Simulation summary

[HSE06 at r2SCAN's lattice] monoclinic gallium sesquioxide, Zn-N pair (ZnGa–NO), charge state +2, 4-fold coordinated Ga site and 3-fold coordinated O site, C1 symmetry: bond length N-O (at the defect) = 1.256 Å
[PBEsol at r2SCAN's lattice] cubic Y2O3 (Ia-3), Ca on Y's site next to N on O's site, charge +1, C1 symmetry: bond length N-O (at the defect) = 1.385 Å